Calculated properties

SrWF6 (space group Fm-3m), started as Fm-3m; DFT (LDA); energy relative to the P312 phase -9.85 meV atom⁻¹